Relaxed structures from a DFT study of P on C's site at the Si core of the basal 30° Shockley partial in SiC (P63mc)

They can include metastable forms and reference structures, such as a clean host or a free molecule. Learned potentials proposed many of the starting structures, and made any amorphous part.

The defect in the perfect supercell (C447PSi448, charge +1), relaxed in r2SCAN:
896
Lattice="18.6574 -20.1532 -1.5388 18.6574 20.1532 1.5388 0 0 12.3107" pbc="T T T"
Si 17.752 -17.618 0
C 17.767 -15.732 0
Si 15.986 -15.108 0
Si 21.327 -15.105 0
C 15.99 -13.223 0
C 21.324 -13.222 0
Si 14.212 -12.592 0
Si 19.546 -12.589 0
Si 24.88 -12.591 0
C 14.214 -10.699 0
C 19.546 -10.698 0
C 24.877 -10.699 0
Si 10.661 -10.078 0
Si 15.991 -10.074 0
Si 21.323 -10.074 0
Si 26.654 -10.076 0
C 10.662 -8.189 0
C 15.992 -8.187 0
C 21.323 -8.187 0
C 26.653 -8.188 0
Si 7.111 -7.563 -0.001
Si 12.439 -7.557 0
Si 17.769 -7.556 0
Si 23.1 -7.556 0
Si 28.429 -7.558 0
C 7.113 -5.666 -0.001
C 12.44 -5.663 0
C 17.769 -5.662 0
C 23.099 -5.663 0
C 28.429 -5.664 0
Si 5.339 -5.049 -0.001
Si 10.665 -5.04 0
Si 15.993 -5.039 0
Si 21.323 -5.039 0
Si 26.651 -5.04 0
Si 31.98 -5.042 0
C 5.339 -3.156 0
C 10.665 -3.151 0
C 15.993 -3.151 0
C 21.323 -3.151 0
C 26.651 -3.151 0
C 31.981 -3.151 0
Si 3.569 -2.533 -0.003
Si 8.892 -2.521 -0.001
Si 14.218 -2.52 0
Si 19.546 -2.52 0
Si 24.874 -2.52 0
Si 30.201 -2.521 0
C 3.605 -0.626 -0.024
C 8.893 -0.625 -0.001
C 14.218 -0.625 0
C 19.546 -0.626 0
C 24.874 -0.626 0
C 30.201 -0.625 0.001
C 35.49 -0.626 -0.028
Si 10.671 -0.001 -0.001
Si 15.995 -0.002 0
Si 21.322 -0.002 0
Si 26.649 -0.001 0
Si 31.971 0.001 -0.001
C 15.101 -15.736 1.54
C 20.434 -15.733 1.539
Si 18.655 -15.104 1.541
C 13.325 -13.225 1.539
C 18.657 -13.222 1.539
C 23.991 -13.22 1.541
Si 16.878 -12.59 1.539
Si 22.214 -12.59 1.54
C 11.549 -10.701 1.539
C 16.88 -10.698 1.539
C 22.212 -10.698 1.539
Si 13.325 -10.075 1.539
Si 18.657 -10.073 1.539
Si 23.989 -10.075 1.539
C 7.997 -8.191 1.539
C 13.327 -8.188 1.539
C 18.657 -8.187 1.539
C 23.988 -8.188 1.539
C 29.318 -8.189 1.539
Si 9.775 -7.559 1.539
Si 15.104 -7.556 1.539
Si 20.434 -7.556 1.539
Si 25.765 -7.557 1.539
C 9.776 -5.664 1.539
C 15.104 -5.663 1.539
C 20.434 -5.662 1.539
C 25.764 -5.663 1.539
C 31.094 -5.664 1.539
Si 8.001 -5.043 1.539
Si 13.329 -5.039 1.539
Si 18.658 -5.039 1.539
Si 23.987 -5.039 1.539
Si 29.316 -5.041 1.539
C 8.002 -3.152 1.539
C 13.329 -3.151 1.539
C 18.658 -3.151 1.539
C 23.987 -3.151 1.539
C 29.316 -3.151 1.539
Si 6.231 -2.523 1.539
Si 11.554 -2.52 1.539
Si 16.882 -2.52 1.539
Si 22.21 -2.52 1.539
Si 27.538 -2.52 1.539
Si 32.864 -2.521 1.539
P 0.89 -0.625 1.539
C 6.234 -0.625 1.539
C 11.554 -0.625 1.539
C 16.882 -0.626 1.539
C 22.21 -0.626 1.539
C 27.538 -0.625 1.539
C 32.865 -0.624 1.539
Si 8.014 0.001 1.539
Si 13.332 -0.002 1.539
Si 18.658 -0.002 1.539
Si 23.986 -0.002 1.539
Si 29.311 -0.001 1.539
Si 34.631 0.006 1.539
Si 2.914 0.09 1.539
C 2.698 1.935 1.539
C 8.004 1.89 1.539
C 13.33 1.887 1.539
C 18.658 1.886 1.539
C 23.987 1.887 1.539
C 29.315 1.888 1.539
C 34.644 1.89 1.539
Si 9.782 2.521 1.539
Si 15.107 2.517 1.539
Si 20.434 2.517 1.539
Si 25.762 2.518 1.539
Si 31.089 2.521 1.539
Si 4.478 2.558 1.539
C 4.454 4.435 1.539
C 9.777 4.414 1.539
C 15.105 4.412 1.539
C 20.434 4.411 1.539
C 25.764 4.412 1.539
C 31.094 4.414 1.539
Si 8.002 5.042 1.539
Si 13.329 5.036 1.539
Si 18.658 5.033 1.539
Si 23.987 5.035 1.539
Si 29.315 5.038 1.539
C 7.998 6.928 1.539
C 13.327 6.924 1.539
C 18.657 6.923 1.539
C 23.988 6.924 1.539
C 29.317 6.926 1.539
Si 11.551 7.556 1.539
Si 16.88 7.552 1.539
Si 22.211 7.552 1.538
Si 27.54 7.556 1.539
C 16.88 9.447 1.539
C 22.212 9.447 1.538
C 11.55 9.451 1.539
C 27.542 9.451 1.539
Si 13.326 10.072 1.539
Si 18.657 10.065 1.538
Si 23.99 10.069 1.538
C 13.325 11.962 1.539
C 18.656 11.956 1.537
C 23.991 11.958 1.536
Si 15.101 12.589 1.539
Si 20.436 12.578 1.536
C 15.102 14.487 1.539
C 20.435 14.474 1.537
Si 18.645 15.063 1.52
C 18.64 16.95 1.513
Si 16.868 17.62 1.531
C 18.641 -18.218 1.565
Si 20.441 -17.619 1.55
Si 17.749 -17.594 3.103
C 17.762 -15.717 3.086
Si 15.983 -15.102 3.08
Si 21.325 -15.108 3.08
C 15.988 -13.219 3.078
C 21.323 -13.223 3.078
Si 14.211 -12.59 3.078
Si 19.546 -12.589 3.078
Si 24.88 -12.591 3.079
C 14.214 -10.698 3.078
C 19.546 -10.698 3.078
C 24.877 -10.699 3.078
Si 10.661 -10.078 3.078
Si 15.991 -10.074 3.078
Si 21.323 -10.074 3.078
Si 26.654 -10.076 3.078
C 10.662 -8.189 3.078
C 15.992 -8.187 3.078
C 21.323 -8.187 3.078
C 26.653 -8.188 3.078
Si 7.111 -7.563 3.078
Si 12.439 -7.557 3.078
Si 17.769 -7.556 3.078
Si 23.1 -7.556 3.078
Si 28.429 -7.558 3.078
C 7.113 -5.667 3.079
C 12.44 -5.663 3.078
C 17.769 -5.662 3.078
C 23.099 -5.663 3.078
C 28.429 -5.664 3.078
Si 5.339 -5.049 3.079
Si 10.665 -5.04 3.078
Si 15.993 -5.039 3.078
Si 21.323 -5.039 3.078
Si 26.651 -5.04 3.078
Si 31.98 -5.043 3.078
C 5.339 -3.156 3.078
C 10.665 -3.151 3.078
C 15.993 -3.151 3.078
C 21.323 -3.151 3.078
C 26.651 -3.151 3.078
C 31.981 -3.151 3.078
Si 3.569 -2.533 3.081
Si 8.892 -2.521 3.078
Si 14.218 -2.52 3.078
Si 19.546 -2.52 3.078
Si 24.874 -2.52 3.078
Si 30.201 -2.521 3.078
C 3.605 -0.626 3.102
C 8.893 -0.625 3.079
C 14.218 -0.625 3.078
C 19.546 -0.626 3.078
C 24.874 -0.626 3.078
C 30.2 -0.625 3.078
C 35.49 -0.626 3.106
Si 5.38 0.003 3.096
Si 10.67 -0.001 3.078
Si 15.995 -0.002 3.078
Si 21.322 -0.002 3.078
Si 26.649 -0.001 3.078
Si 31.971 0.001 3.079
C 5.343 1.893 3.079
C 10.666 1.888 3.078
C 15.994 1.886 3.078
C 21.322 1.886 3.078
C 26.651 1.887 3.078
C 31.979 1.888 3.079
Si 7.123 2.525 3.08
Si 12.444 2.518 3.078
Si 17.77 2.516 3.078
Si 23.098 2.517 3.078
Si 28.425 2.519 3.078
Si 33.751 2.525 3.081
C 7.113 4.418 3.079
C 12.441 4.413 3.078
C 17.77 4.411 3.078
C 23.099 4.412 3.078
C 28.429 4.414 3.078
Si 5.34 5.05 3.081
Si 10.666 5.038 3.078
Si 15.993 5.034 3.078
Si 21.322 5.034 3.078
Si 26.651 5.037 3.078
Si 31.979 5.041 3.078
C 10.663 6.926 3.078
C 15.992 6.923 3.078
C 21.323 6.923 3.078
C 26.653 6.925 3.078
Si 8.887 7.559 3.078
Si 14.215 7.554 3.078
Si 19.546 7.551 3.078
Si 24.876 7.554 3.078
Si 30.204 7.559 3.078
C 14.214 9.449 3.078
C 19.546 9.447 3.078
C 24.877 9.449 3.078
C 8.885 9.453 3.078
Si 10.662 10.075 3.078
Si 15.99 10.068 3.078
Si 21.324 10.066 3.078
Si 26.654 10.073 3.078
C 15.989 11.958 3.078
C 21.326 11.956 3.078
Si 12.437 12.593 3.078
Si 17.765 12.578 3.078
Si 23.108 12.578 3.078
C 17.765 14.474 3.078
C 23.116 14.469 3.078
Si 15.988 15.105 3.078
Si 21.346 15.063 3.078
C 15.991 17.004 3.078
C 21.354 16.95 3.077
Si 19.546 17.369 3.078
Si 37.19 0.09 3.285
C 18.652 -18.259 4.621
Si 20.433 -17.627 4.62
C 15.098 -15.734 4.618
C 20.432 -15.735 4.617
Si 18.657 -15.101 4.621
C 13.324 -13.224 4.617
C 18.658 -13.218 4.618
C 23.989 -13.225 4.617
Si 16.879 -12.588 4.617
Si 22.213 -12.591 4.617
C 11.549 -10.7 4.617
C 16.88 -10.697 4.617
C 22.212 -10.699 4.617
Si 13.325 -10.075 4.617
Si 18.657 -10.073 4.617
Si 23.989 -10.075 4.617
C 7.997 -8.19 4.617
C 13.327 -8.188 4.617
C 18.657 -8.187 4.617
C 23.988 -8.188 4.617
C 29.318 -8.19 4.617
Si 9.775 -7.559 4.617
Si 15.104 -7.556 4.617
Si 20.434 -7.556 4.617
Si 25.764 -7.557 4.617
C 9.776 -5.664 4.617
C 15.105 -5.662 4.617
C 20.435 -5.662 4.617
C 25.764 -5.663 4.616
C 31.094 -5.665 4.616
Si 8.001 -5.042 4.617
Si 13.329 -5.039 4.617
Si 18.658 -5.039 4.617
Si 23.987 -5.039 4.617
Si 29.315 -5.041 4.617
C 8.002 -3.153 4.617
C 13.329 -3.151 4.617
C 18.658 -3.151 4.617
C 23.987 -3.151 4.616
C 29.316 -3.151 4.616
Si 6.23 -2.523 4.619
Si 11.554 -2.52 4.617
Si 16.882 -2.52 4.617
Si 22.21 -2.52 4.616
Si 27.537 -2.52 4.617
Si 32.862 -2.524 4.62
C 6.242 -0.627 4.628
C 11.555 -0.625 4.617
C 16.882 -0.626 4.617
C 22.21 -0.626 4.616
C 27.537 -0.626 4.616
C 32.848 -0.626 4.626
Si 2.673 0.006 4.625
Si 8.015 0 4.622
Si 13.332 -0.002 4.617
Si 18.658 -0.002 4.617
Si 23.985 -0.002 4.616
Si 29.31 -0.001 4.617
Si 34.606 0.004 4.642
C 2.667 1.89 4.618
C 8.004 1.889 4.619
C 13.33 1.887 4.617
C 18.658 1.886 4.617
C 23.986 1.887 4.616
C 29.314 1.888 4.617
C 34.64 1.894 4.623
Si 4.451 2.525 4.619
Si 9.781 2.521 4.618
Si 15.107 2.517 4.617
Si 20.434 2.516 4.617
Si 25.762 2.518 4.616
Si 31.087 2.521 4.617
C 4.444 4.417 4.616
C 9.776 4.414 4.617
C 15.105 4.412 4.617
C 20.434 4.411 4.617
C 25.764 4.412 4.617
C 31.093 4.415 4.617
Si 8.002 5.041 4.618
Si 13.329 5.036 4.617
Si 18.658 5.033 4.617
Si 23.987 5.035 4.617
Si 29.314 5.039 4.617
C 7.998 6.928 4.617
C 13.327 6.924 4.617
C 18.657 6.923 4.617
C 23.988 6.924 4.617
C 29.317 6.926 4.617
Si 11.551 7.556 4.617
Si 16.88 7.552 4.617
Si 22.211 7.552 4.617
Si 27.54 7.556 4.617
C 16.88 9.447 4.617
C 22.212 9.447 4.617
C 11.55 9.451 4.617
C 27.541 9.451 4.617
Si 13.326 10.072 4.617
Si 18.657 10.065 4.617
Si 23.99 10.069 4.618
C 13.325 11.962 4.617
C 18.656 11.956 4.618
C 23.991 11.958 4.619
Si 15.101 12.589 4.617
Si 20.436 12.578 4.619
C 15.102 14.487 4.617
C 20.435 14.474 4.618
Si 18.645 15.063 4.635
C 18.64 16.95 4.642
Si 16.868 17.62 4.625
C 0.885 -0.626 4.663
Si 17.76 -17.622 6.156
C 17.765 -15.731 6.156
Si 15.986 -15.107 6.156
Si 21.325 -15.11 6.155
C 15.99 -13.222 6.156
C 21.323 -13.224 6.155
Si 14.212 -12.591 6.156
Si 19.548 -12.587 6.155
Si 24.879 -12.593 6.155
C 14.214 -10.699 6.155
C 19.547 -10.696 6.155
C 24.877 -10.7 6.155
Si 10.661 -10.077 6.156
Si 15.991 -10.073 6.155
Si 21.324 -10.073 6.155
Si 26.654 -10.077 6.155
C 10.662 -8.189 6.156
C 15.992 -8.187 6.155
C 21.323 -8.187 6.155
C 26.653 -8.189 6.155
Si 7.109 -7.56 6.156
Si 12.439 -7.557 6.156
Si 17.769 -7.556 6.155
Si 23.1 -7.556 6.155
Si 28.429 -7.559 6.155
C 7.109 -5.664 6.155
C 12.44 -5.663 6.156
C 17.77 -5.662 6.155
C 23.1 -5.662 6.155
C 28.429 -5.664 6.155
Si 5.334 -5.043 6.156
Si 10.665 -5.04 6.156
Si 15.993 -5.039 6.155
Si 21.323 -5.039 6.155
Si 26.651 -5.04 6.155
Si 31.978 -5.043 6.157
C 5.332 -3.151 6.155
C 10.665 -3.151 6.156
C 15.994 -3.151 6.155
C 21.323 -3.151 6.155
C 26.651 -3.151 6.155
C 31.978 -3.153 6.157
Si 3.558 -2.521 6.157
Si 8.891 -2.521 6.156
Si 14.218 -2.52 6.155
Si 19.546 -2.52 6.155
Si 24.874 -2.52 6.155
Si 30.199 -2.521 6.156
C 3.558 -0.624 6.156
C 8.895 -0.626 6.159
C 14.219 -0.625 6.155
C 19.546 -0.626 6.155
C 24.873 -0.626 6.155
C 30.195 -0.626 6.158
C 35.529 -0.624 6.161
Si 5.341 0.001 6.158
Si 10.671 -0.001 6.157
Si 15.995 -0.002 6.155
Si 21.322 -0.002 6.155
Si 26.648 -0.001 6.155
Si 31.964 0.001 6.161
Si 37.305 0.004 6.188
C 5.334 1.888 6.156
C 10.666 1.887 6.156
C 15.994 1.886 6.155
C 21.322 1.886 6.155
C 26.65 1.887 6.155
C 31.975 1.889 6.157
Si 7.115 2.521 6.156
Si 12.444 2.518 6.156
Si 17.771 2.517 6.155
Si 23.098 2.517 6.155
Si 28.424 2.52 6.155
Si 33.747 2.528 6.16
C 7.11 4.415 6.155
C 12.441 4.413 6.156
C 17.77 4.411 6.155
C 23.099 4.412 6.155
C 28.428 4.414 6.155
Si 5.335 5.042 6.156
Si 10.665 5.038 6.156
Si 15.993 5.034 6.155
Si 21.322 5.034 6.155
Si 26.651 5.037 6.155
Si 31.977 5.043 6.156
C 10.663 6.926 6.156
C 15.992 6.923 6.156
C 21.323 6.923 6.156
C 26.652 6.925 6.155
Si 8.887 7.559 6.156
Si 14.215 7.554 6.155
Si 19.546 7.551 6.156
Si 24.876 7.554 6.156
Si 30.204 7.559 6.156
C 14.214 9.448 6.155
C 19.546 9.447 6.156
C 24.877 9.449 6.156
C 8.885 9.452 6.156
Si 10.662 10.075 6.156
Si 15.99 10.068 6.156
Si 21.324 10.068 6.156
Si 26.654 10.073 6.156
C 15.988 11.957 6.156
C 21.324 11.958 6.157
Si 12.436 12.593 6.155
Si 17.764 12.577 6.161
Si 23.101 12.589 6.156
C 17.759 14.468 6.168
C 23.1 14.488 6.155
Si 15.985 15.104 6.159
Si 21.324 15.106 6.156
C 15.986 16.997 6.16
C 21.322 17.005 6.154
Si 19.542 17.62 6.165
C 18.652 -18.259 7.69
Si 20.433 -17.627 7.691
C 15.098 -15.734 7.693
C 20.432 -15.735 7.694
Si 18.657 -15.101 7.69
C 13.324 -13.224 7.694
C 18.658 -13.218 7.693
C 23.989 -13.225 7.694
Si 16.879 -12.589 7.694
Si 22.213 -12.591 7.694
C 11.549 -10.7 7.694
C 16.88 -10.697 7.694
C 22.212 -10.699 7.694
Si 13.326 -10.075 7.694
Si 18.657 -10.073 7.694
Si 23.989 -10.075 7.694
C 7.997 -8.19 7.694
C 13.327 -8.188 7.694
C 18.658 -8.187 7.694
C 23.988 -8.188 7.694
C 29.317 -8.19 7.694
Si 9.774 -7.559 7.694
Si 15.104 -7.556 7.694
Si 20.434 -7.556 7.694
Si 25.765 -7.557 7.694
C 9.774 -5.663 7.694
C 15.105 -5.663 7.694
C 20.435 -5.662 7.694
C 25.764 -5.663 7.694
C 31.092 -5.666 7.694
Si 7.999 -5.041 7.694
Si 13.329 -5.039 7.694
Si 18.658 -5.039 7.694
Si 23.987 -5.039 7.694
Si 29.314 -5.041 7.694
C 7.999 -3.151 7.694
C 13.33 -3.151 7.694
C 18.658 -3.151 7.694
C 23.987 -3.151 7.694
C 29.314 -3.152 7.694
Si 6.225 -2.521 7.694
Si 11.555 -2.52 7.694
Si 16.882 -2.52 7.694
Si 22.21 -2.52 7.694
Si 27.536 -2.52 7.694
Si 32.864 -2.522 7.694
C 0.891 -0.628 7.694
C 6.225 -0.625 7.694
C 11.557 -0.626 7.694
C 16.882 -0.626 7.694
C 22.21 -0.626 7.694
C 27.534 -0.626 7.694
C 32.862 -0.625 7.694
Si 2.67 0.001 7.694
Si 8.005 -0.001 7.694
Si 13.333 -0.002 7.694
Si 18.659 -0.002 7.694
Si 23.985 -0.002 7.694
Si 29.306 -0.001 7.694
Si 34.633 0.003 7.694
C 2.666 1.889 7.694
C 8 1.888 7.694
C 13.33 1.887 7.694
C 18.658 1.886 7.694
C 23.986 1.886 7.694
C 29.312 1.888 7.694
C 34.642 1.892 7.694
Si 4.446 2.522 7.694
Si 9.779 2.52 7.694
Si 15.107 2.517 7.694
Si 20.434 2.516 7.694
Si 25.762 2.518 7.694
Si 31.084 2.523 7.694
C 4.443 4.415 7.694
C 9.775 4.414 7.694
C 15.105 4.412 7.694
C 20.434 4.411 7.694
C 25.764 4.412 7.694
C 31.091 4.416 7.694
Si 8 5.039 7.694
Si 13.329 5.036 7.694
Si 18.658 5.033 7.694
Si 23.987 5.035 7.694
Si 29.313 5.039 7.694
C 7.997 6.927 7.694
C 13.327 6.924 7.694
C 18.657 6.923 7.694
C 23.988 6.924 7.694
C 29.317 6.927 7.694
Si 11.551 7.556 7.694
Si 16.881 7.552 7.694
Si 22.211 7.553 7.694
Si 27.54 7.557 7.694
C 16.88 9.448 7.694
C 22.212 9.448 7.695
C 11.55 9.451 7.694
C 27.542 9.451 7.695
Si 13.326 10.072 7.694
Si 18.658 10.066 7.695
Si 23.989 10.072 7.694
C 13.325 11.962 7.694
C 18.658 11.956 7.697
C 23.989 11.963 7.695
Si 15.1 12.589 7.695
Si 20.434 12.588 7.695
C 15.098 14.485 7.696
C 20.433 14.487 7.694
Si 18.654 15.102 7.698
C 18.651 16.996 7.697
Si 16.873 17.629 7.698
Si 17.749 -17.594 9.208
C 17.761 -15.717 9.225
Si 15.983 -15.102 9.231
Si 21.325 -15.108 9.231
C 15.988 -13.219 9.233
C 21.323 -13.223 9.233
Si 14.211 -12.59 9.233
Si 19.546 -12.589 9.233
Si 24.88 -12.591 9.231
C 14.214 -10.698 9.233
C 19.546 -10.698 9.233
C 24.877 -10.699 9.232
Si 10.661 -10.077 9.233
Si 15.991 -10.074 9.233
Si 21.323 -10.074 9.233
Si 26.654 -10.076 9.233
C 10.662 -8.189 9.233
C 15.992 -8.187 9.233
C 21.323 -8.187 9.233
C 26.653 -8.188 9.233
Si 7.109 -7.56 9.233
Si 12.439 -7.557 9.233
Si 17.769 -7.556 9.233
Si 23.1 -7.556 9.233
Si 28.429 -7.559 9.233
C 7.109 -5.664 9.233
C 12.44 -5.663 9.233
C 17.77 -5.662 9.233
C 23.1 -5.663 9.233
C 28.429 -5.664 9.233
Si 5.334 -5.043 9.232
Si 10.665 -5.04 9.233
Si 15.993 -5.039 9.233
Si 21.323 -5.039 9.233
Si 26.651 -5.04 9.233
Si 31.978 -5.043 9.232
C 5.332 -3.151 9.233
C 10.665 -3.152 9.233
C 15.994 -3.151 9.233
C 21.323 -3.151 9.233
C 26.651 -3.151 9.233
C 31.978 -3.153 9.232
Si 3.558 -2.521 9.231
Si 8.892 -2.521 9.232
Si 14.218 -2.52 9.233
Si 19.546 -2.52 9.233
Si 24.874 -2.52 9.233
Si 30.199 -2.521 9.232
C 3.559 -0.625 9.232
C 8.895 -0.626 9.229
C 14.219 -0.625 9.233
C 19.546 -0.626 9.233
C 24.873 -0.626 9.233
C 30.195 -0.626 9.231
C 35.529 -0.625 9.228
Si 5.341 0.001 9.23
Si 10.671 -0.001 9.231
Si 15.995 -0.002 9.233
Si 21.322 -0.002 9.233
Si 26.648 -0.001 9.234
Si 31.964 0.001 9.228
Si 37.305 0.004 9.2
C 5.334 1.888 9.233
C 10.666 1.887 9.232
C 15.994 1.886 9.233
C 21.322 1.886 9.233
C 26.65 1.887 9.233
C 31.975 1.889 9.232
Si 7.115 2.521 9.232
Si 12.444 2.518 9.233
Si 17.771 2.517 9.233
Si 23.098 2.517 9.233
Si 28.424 2.52 9.233
Si 33.747 2.527 9.229
C 7.11 4.415 9.233
C 12.441 4.413 9.233
C 17.77 4.411 9.233
C 23.099 4.411 9.233
C 28.428 4.414 9.233
Si 5.335 5.042 9.232
Si 10.665 5.038 9.233
Si 15.993 5.034 9.233
Si 21.323 5.034 9.233
Si 26.65 5.037 9.233
Si 31.977 5.043 9.233
C 10.663 6.926 9.233
C 15.992 6.923 9.233
C 21.323 6.922 9.233
C 26.652 6.925 9.233
Si 8.887 7.558 9.233
Si 14.216 7.554 9.233
Si 19.546 7.551 9.233
Si 24.875 7.555 9.233
Si 30.204 7.559 9.233
C 14.215 9.449 9.233
C 19.547 9.446 9.233
C 8.885 9.452 9.233
C 24.877 9.45 9.233
Si 10.661 10.075 9.233
Si 15.991 10.07 9.233
Si 21.323 10.07 9.233
Si 26.653 10.074 9.233
C 15.991 11.96 9.233
C 21.323 11.961 9.233
Si 12.435 12.592 9.233
Si 17.767 12.586 9.233
Si 23.101 12.591 9.233
C 17.765 14.483 9.233
C 23.1 14.489 9.233
Si 15.987 15.107 9.233
Si 21.324 15.109 9.233
C 15.986 16.999 9.233
C 21.322 17.002 9.233
Si 19.544 17.627 9.233
C 18.641 -18.218 10.747
C 0.886 -0.626 10.726
Si 34.605 0.004 10.746
Si 20.441 -17.619 10.761
C 15.101 -15.736 10.771
C 20.434 -15.733 10.772
Si 18.655 -15.104 10.77
C 13.325 -13.225 10.772
C 18.657 -13.222 10.772
C 23.991 -13.22 10.77
Si 16.878 -12.59 10.772
Si 22.214 -12.59 10.771
C 11.549 -10.701 10.772
C 16.88 -10.698 10.772
C 22.212 -10.699 10.772
Si 13.325 -10.075 10.772
Si 18.657 -10.073 10.772
Si 23.989 -10.075 10.772
C 7.997 -8.191 10.771
C 13.327 -8.188 10.772
C 18.657 -8.187 10.772
C 23.988 -8.188 10.772
C 29.318 -8.19 10.772
Si 9.775 -7.559 10.772
Si 15.104 -7.556 10.772
Si 20.434 -7.556 10.772
Si 25.765 -7.557 10.772
C 9.776 -5.664 10.771
C 15.105 -5.663 10.772
C 20.434 -5.662 10.772
C 25.764 -5.663 10.772
C 31.094 -5.665 10.772
Si 8.001 -5.042 10.771
Si 13.329 -5.039 10.772
Si 18.658 -5.039 10.772
Si 23.987 -5.039 10.772
Si 29.315 -5.041 10.772
C 8.002 -3.153 10.771
C 13.329 -3.151 10.772
C 18.658 -3.151 10.772
C 23.987 -3.151 10.772
C 29.316 -3.151 10.772
Si 6.23 -2.523 10.769
Si 11.555 -2.52 10.772
Si 16.882 -2.52 10.772
Si 22.21 -2.52 10.772
Si 27.537 -2.52 10.772
Si 32.862 -2.524 10.769
C 6.242 -0.627 10.76
C 11.555 -0.625 10.771
C 16.882 -0.626 10.772
C 22.21 -0.626 10.772
C 27.537 -0.626 10.772
C 32.848 -0.627 10.763
Si 2.674 0.006 10.763
Si 8.015 0 10.766
Si 13.332 -0.002 10.772
Si 18.658 -0.002 10.772
Si 23.985 -0.002 10.772
Si 29.31 -0.001 10.772
C 2.668 1.89 10.77
C 8.004 1.889 10.77
C 13.33 1.887 10.772
C 18.658 1.886 10.772
C 23.986 1.886 10.772
C 29.314 1.888 10.772
C 34.64 1.894 10.766
Si 4.451 2.525 10.77
Si 9.782 2.521 10.771
Si 15.107 2.517 10.772
Si 20.434 2.516 10.772
Si 25.762 2.518 10.772
Si 31.087 2.522 10.771
C 4.444 4.417 10.773
C 9.776 4.414 10.771
C 15.105 4.412 10.772
C 20.434 4.411 10.772
C 25.764 4.412 10.772
C 31.093 4.415 10.772
Si 8.002 5.041 10.77
Si 13.329 5.036 10.772
Si 18.658 5.033 10.772
Si 23.987 5.035 10.772
Si 29.314 5.039 10.772
C 7.998 6.928 10.771
C 13.327 6.924 10.772
C 18.657 6.923 10.772
C 23.988 6.924 10.772
C 29.317 6.926 10.772
Si 11.551 7.556 10.772
Si 16.881 7.552 10.772
Si 22.211 7.553 10.771
Si 27.54 7.557 10.772
C 16.88 9.448 10.772
C 22.212 9.448 10.771
C 11.549 9.451 10.772
C 27.542 9.451 10.772
Si 13.326 10.072 10.772
Si 18.658 10.066 10.771
Si 23.989 10.072 10.771
C 13.324 11.962 10.772
C 18.658 11.956 10.77
C 23.989 11.963 10.771
Si 15.1 12.588 10.771
Si 20.434 12.588 10.771
C 15.098 14.485 10.77
C 20.433 14.487 10.772
Si 18.654 15.102 10.768
C 18.652 16.995 10.769
Si 16.873 17.629 10.768
Si 37.189 0.09 12.103
Si 5.38 0.003 12.293
C 5.343 1.893 12.309
C 10.666 1.888 12.31
C 15.994 1.886 12.311
C 21.322 1.886 12.311
C 26.651 1.887 12.311
C 31.979 1.888 12.31
Si 7.123 2.525 12.308
Si 12.444 2.519 12.31
Si 17.77 2.516 12.311
Si 23.098 2.517 12.311
Si 28.425 2.519 12.311
Si 33.751 2.525 12.308
C 7.113 4.418 12.31
C 12.441 4.413 12.311
C 17.77 4.411 12.311
C 23.099 4.412 12.311
C 28.429 4.413 12.311
Si 5.34 5.05 12.307
Si 10.666 5.038 12.31
Si 15.993 5.034 12.311
Si 21.322 5.034 12.311
Si 26.651 5.037 12.311
Si 31.979 5.041 12.311
C 10.663 6.926 12.311
C 15.992 6.923 12.311
C 21.323 6.923 12.31
C 26.653 6.925 12.311
Si 8.887 7.559 12.31
Si 14.215 7.554 12.311
Si 19.546 7.551 12.31
Si 24.876 7.554 12.31
Si 30.205 7.559 12.311
C 14.214 9.448 12.311
C 19.546 9.447 12.31
C 24.877 9.449 12.31
C 8.885 9.453 12.311
Si 10.661 10.075 12.311
Si 15.99 10.068 12.31
Si 21.324 10.067 12.309
Si 26.654 10.073 12.31
C 15.988 11.957 12.31
C 21.324 11.958 12.309
Si 12.436 12.593 12.311
Si 17.764 12.576 12.305
Si 23.101 12.589 12.31
C 17.759 14.468 12.298
C 23.1 14.488 12.311
Si 15.985 15.104 12.307
Si 21.324 15.105 12.31
C 15.986 16.997 12.306
C 21.322 17.005 12.312
Si 19.542 17.62 12.301
